Simulation summary

When Ti3PtSe8 (P-3m1) is calculated with BEEF-vdW (remark: doubtful: it relaxed to a cell whose proportions differ from the given one's by over 8%), the electronic DOS in a window of about ±0.4 eV centered on the Fermi energy is 0.373 states/eV per atom.

We ran PET-MAD-S 1.6 (machine-learned potential) on Ti3Sn (Pm-3m, No. 221) (+0.5% uniaxial strain along [111]) (remark: without LO-TO splitting) and found that its highest optical phonon frequency at Γ is 254 cm⁻¹.

We ran DFT (r2SCAN) on CaAuAgGe2 (F222) and found that its lattice constant c is 10.68 Å, its crystallographic density Dx is 8.014 g/cm³, its average nearest-neighbor distance is 2.676 Å and its mean interatomic distance between germanium and its 5 nearest neighbouring atoms is 2.583 Å.

In experiments on unstrained BaTiO3 (P4mm), the smallest direct gap is 3.05 eV (298 K, optical absorption). When orthorhombic perovskite BaTiO3 (+0.75% shear strain between [001] and [010]) is calculated with hybrid DFT (HSE06), the calculated minimum direct band gap is 4.181 eV.

When Cd4Zn2Se5Te (P3m1) (at 0.5 GPa) is calculated with evGW0@r2SCAN, the calculated bandgap energy is 0.98 eV.

When Cd2AgAu5 (I4/mmm) is calculated with DFT (r2SCAN), the electronic DOS in a window of about ±0.4 eV centered on the Fermi energy is 0.277 states/eV per atom and the frequency of the highest optical mode at Γ in the computed cell is 150.0 cm⁻¹.

When VZn2Al (P4/mmm, No. 123) is calculated with PET-OMAD-S (machine-learned potential), the polycrystalline shear modulus in the Voigt-Reuss-Hill approximation is 79.06 GPa, the aggregate Young's modulus Y (VRH) is 197.2 GPa, the elastic modulus C11 is 219.7 GPa, the elastic modulus C12 is 80.80 GPa, the elastic modulus C13 is 86.36 GPa and the elastic modulus C33 is 222.9 GPa.

We ran DFT (PBEsol) on Lu2AuCuGe2 (P3m1, No. 156) and found that its VRH Poisson's ratio is 0.268, its vL (polycrystal) is 4.057 km s⁻¹, its transverse acoustic velocity vT in polycrystalline form is 2.285 km s⁻¹ and its Debye temperature derived from elastic moduli is 286.8 K.

When YCo2Sn (I4/mmm, No. 139) (on the lattice of YRh2Sn) is calculated with hybrid DFT (HSE06), the frequency of the lowest Γ-point optical mode (negative values denote imaginary frequencies) is 118.2 cm⁻¹.

When infinite-layer LaNiO2 is calculated with hybrid DFT (HSE06), the average volume per atom is 13.2 Å^3/atom.

When TaAu (Cmme, No. 67) is calculated with r2SCAN+SOC, the electronic DOS in a window of about ±0.2 eV centered on the Fermi energy is 0.684 states/eV per atom and the mean Fermi velocity ⟨vF⟩ is 4.887 10⁵ m/s.

When TaAu2Al (P63/mmc) is calculated with PET-OMat-S (machine-learned potential), the average volume per atom is 18.0 Å^3/atom.

We ran DFT (r2SCAN) on YInOSe2 (P4/nmm, No. 129) and found that its formation energy from the elements is -2.01 eV/atom.

We ran rVV10 on Ge4SF6 (R3) (at 3 GPa) and found that its frequency of the lowest Γ-point optical mode (negative values denote imaginary frequencies) is 73.55 cm⁻¹.

When Hf2Zr2CN3 (P4/mmm, No. 123) (on the lattice of Hf2Nb2CN3) is calculated with DFT (r2SCAN), the electronic DOS in a window of about ±0.2 eV centered on the Fermi energy is 0.252 states/eV per atom.

We ran DFT (LDA) on CdHgZn2S4 (R3m, No. 160) and found that its formation energy from the elements is -0.67 eV/atom.

We ran AM05 on Nb4Mo (I4/m) and found that its average volume per atom is 17.1 Å^3/atom.

When CsAlSi (P63/mmc, No. 194) is calculated with PET-OMAD-S (machine-learned potential), the compression modulus is 30 GPa.

We ran DFT (LDA) on WHfMo2S8 (P-6m2, No. 187) and found that its average volume per atom is 17.8 Å^3/atom.

When ordered Ba0.5Ca0.5As (P-6m2, No. 187) (-1% uniaxial strain along [1-100]) is calculated with hybrid DFT (HSE06) (remark: without LO-TO splitting), the highest optical phonon frequency at Γ is 230 cm⁻¹.

We ran DFT (r2SCAN) on Sn3GeSe8 (C2) and found that its mean electronic dielectric constant ε∞ is 6.306 and its direction-averaged n(0) is 2.511.

We ran DFT (r2SCAN) on TaNi2B4 (Immm, No. 71) and found that its frequency of the lowest Γ-point optical mode (negative values denote imaginary frequencies) is 135.4 cm⁻¹.

We ran r2SCAN-L on Ti3Cu2Pd (P4/mmm, No. 123) (on the lattice of Ti3Ir2Pd) and found that its electronic DOS in a window of about ±0.2 eV centered on the Fermi energy is 1.509 states/eV per atom.

When CsRbMg2P2 (P4mm, No. 99) is calculated with DD-r2SCANH, the calculated bandgap energy is 2.69 eV.

We ran DFT (PBEsol) on BaCaAuGa (R3m, No. 160) (on the lattice of BaCaIrGa) (remark: doubtful) and found that its mean Fermi velocity ⟨vF⟩ is 3.226 10⁵ m/s.

We ran DFT (PBEsol) on ZrGe (Cmcm, No. 63) (-3% biaxial strain in the (001) plane) and found that its frequency of the lowest Γ-point optical mode (negative values denote imaginary frequencies) is 112.5 cm⁻¹.

We ran PET-OMAD-S (machine-learned potential) on CsNa2ScCl6 (R3) (remark: without LO-TO splitting) and found that its highest optical phonon frequency at Γ is 297 cm⁻¹.

When Nb3Ru4Cu (I4/mmm, No. 139) (-2.4% biaxial strain in the (001) plane) is calculated with hybrid DFT (HSE06), the electronic DOS in a window of about ±0.2 eV centered on the Fermi energy is 0.193 states/eV per atom.

When VRuPtAu (Pmmm, No. 47) is calculated with SOGGA, the average volume per atom is 14.3 Å^3/atom.

We ran PET-MAD-S 1.6 (machine-learned potential) on Y3Sc2GaN6 (P4/mmm, No. 123) (remark: without LO-TO splitting) and found that its highest optical phonon frequency at Γ is 678 cm⁻¹.

We ran hybrid DFT (HSE06) on Ni3In2Ge (P6/mmm, No. 191) and found that its electronic DOS in a window of about ±0.2 eV centered on the Fermi energy is 0.383 states/eV per atom.

We ran hybrid DFT (HSE06) on HgTlInSnBr4 (Cm, No. 8) and found that its calculated bandgap energy is 2.02 eV.